First-principles data

compound; space group; system; functional; result
rhombohedral ordered CdS₀.₄Se₀.₆; No. 160; -; PBEsol; "min. optical phonon freq. at Γ (imag. as negative) 24.81 cm-1; lattice thermal conductivity at 300 K, averaged over x, y and z 6.342 W/(m K); 300 K lattice thermal conductivity (LTC) transverse to the c axis 6.461 W/(m K); mean phonon thermal conductivity κph at 300 K, excluding phonon-isotope scattering 6.485 W/(m K)"
rhombohedral HfSeH₂; No. 160; (0001)-plane biaxial strain: -2.25%; HSE06; min. optical phonon freq. at Γ (imag. as negative) 180.2 cm-1